Simulation summary

r2SCAN+rVV10 gives C13H17NO3 [Cc] a hole effective mass mh* at 10° from [100] of 29 m_0. r2SCAN+rVV10 predicts that TiSnF6 [P2/c] has a m* of holes at 2° from the normal to (001) of 1.1 m_0, a hole mass along the b-axis of 2.0 m_0 and a hole effective mass mh* at 2° from [100] of 20 m_0. r2SCAN+rVV10 predicts that C8H12Cl2CuN6 [No. 14] has a hole effective mass mh* at 2° from [100] of 13 m_0 and a hole mass along the b-axis of 17 m_0. r2SCAN+U gives Ba2TaVO6 (barium tantalum vanadium oxide) [No. 139] an ab-plane hole mass of 7.4 m_0 and a c-axis hole mass mh,c of 7.7 m_0. r2SCAN+U gives Ba2YCoO5 (barium yttrium cobalt oxide) [No. 4] a m* of holes at 14° from the normal to (001) of 18 m_0, a hole mass along the b-axis of 30 m_0 and a hole effective mass mh* at 14° from [100] of 33 m_0. r2SCAN+rVV10 gives C13H12N2O2 [No. 2] a hole effective mass mh* at 13° to the [01−1] axis of 3.8 m_0, a hole effective mass mh* at 9° from [100] of 9.8 m_0 and an effective mass of holes at 21° to the ac-plane normal of 43 m_0. DFT-r2SCAN gives Ca3Si4P6 [P21/m] a hole mass along the b-axis of 0.39 m_0, a hole effective mass along [10−1] of 0.96 m_0 and a hole effective mass mh* at 22° to the [101] axis of 1.5 m_0. DFT-r2SCAN gives Pr2MgPtO6 [P21/c] a hole mass along the b-axis of 2.0 m_0, a m* of holes at 17° from the normal to (100) of 2.2 m_0 and a valence-band hole effective mass at an angle of 17° to c of 2.4 m_0. r2SCAN+U gives Ca2CrTiO6 (calcium chromium titanium oxide) [No. 14] a hole mass along the b-axis of 3.2 m_0, a hole effective mass mh* at 2° from [100] of 3.4 m_0 and a m* of holes at 2° from the normal to (001) of 37 m_0. r2SCAN+rVV10 gives C18H20N2NiO4 [No. 2] a hole effective mass mh* at 4° from [100] of 2.3 m_0 and an effective mass of holes at 4° to the ac-plane normal of 39 m_0. DFT-r2SCAN predicts that CaAgP (calcium silver phosphide) [No. 62] has a hole mass along the b-axis of 0.11 m_0, a c-axis hole mass mh,c of 0.33 m_0 and a hole eff. mass (a direction) of 0.98 m_0. r2SCAN+U predicts that InCrCl2F [No. 123] has an ab-plane hole mass of 0.45 m_0. DFT-r2SCAN gives LuBiO4 [I41/a] an ab-plane hole mass of 3.8 m_0 and a c-axis hole mass mh,c of 3.5 m_0. r2SCAN+rVV10 predicts that Rb2AcScS4 [P2/m] has a hole effective mass mh* at 7° from [100] of 0.47 m_0, a hole mass along the b-axis of 1.4 m_0 and a m* of holes at 7° from the normal to (001) of 3.8 m_0. r2SCAN+rVV10 predicts that C13H13ClCuN2O2 [No. 2] has a hole effective mass mh* at 3° from [100] of 20 m_0. DFT-r2SCAN gives neodymium oxytungstate [No. 15] a c-axis hole mass mh,c of 0.92 m_0. DFT-r2SCAN gives NaYP2S6 [No. 2] a m* of holes at 42° from the normal to (001) of 1.1 m_0, a hole effective mass mh* at 46° from [100] of 2.6 m_0 and an effective mass of holes at 35° to the ac-plane normal of 9.4 m_0. DFT-r2SCAN predicts that MgCdS2 [C2/m] has a hole effective mass mh* at 14° from [100] of 0.57 m_0, a hole mass along the b-axis of 1.9 m_0 and a m* of holes at 14° from the normal to (001) of 4.4 m_0. r2SCAN+rVV10 gives TlHgPF6 [Cm] a m* of holes at 3° from the normal to (100) of 0.41 m_0, a hole mass along the b-axis of 0.72 m_0 and a valence-band hole effective mass at an angle of 3° to c of 5.2 m_0. r2SCAN+U predicts that Na3Cr3VO8 (sodium chromium vanadium oxide) [No. 5] has a hole mass along the b-axis of 5.5 m_0 and a hole effective mass along [10−1] of 35 m_0. DFT-r2SCAN predicts that Bi2WO6 [Cmc21] has a hole mass along the b-axis of 1.8 m_0, a c-axis hole mass mh,c of 2.3 m_0 and a hole eff. mass (a direction) of 20 m_0. DFT-r2SCAN gives orthorhombic barium metagermanate a hole eff. mass (a direction) of 4.8 m_0, a hole mass along the b-axis of 5.4 m_0 and a c-axis hole mass mh,c of 10 m_0. DFT-r2SCAN gives MgBeS2 (magnesium beryllium sulfide) [No. 115] an ab-plane hole mass of 0.85 m_0 and a c-axis hole mass mh,c of 1.8 m_0. r2SCAN+U gives SrCmVO4 [No. 39] a hole eff. mass (a direction) of 2.4 m_0, a hole mass along the b-axis of 3.1 m_0 and a c-axis hole mass mh,c of 27 m_0.